* As2 Ge2 P2 Pb1 Sn1 (#8), superlattice period 1 + 1: PBEsol mean interatomic distance between tin and its 5 nearest neighbouring atoms 2.709 Å, mean interatomic distance between lead and its 5 nearest neighbouring atoms 2.877 Å